First-principles data

- Bi3AsS3 (space group P21/m), substitutional Sn on the As site, 1 in 4: TPSS (remark: doubtful: it includes the strain energy of another functional's geometry) energy of substitution 1.28 eV
- AlIr2Y3Mg3 (space group P31m), substitutional Ag on the Ir site, 1 in 6: PBEsol energy of substitution 0.62 eV
- TiCo2Ga (space group Fm-3m), Sc substituting for Ti, 1 in 8: MACE-MPA-0 (machine-learned potential) energy of substitution 0.23 eV
- TaB2 (space group P-3m1), Re substituting for Ta, 1 in 18: r²SCAN+SOC energy of substitution 2.91 eV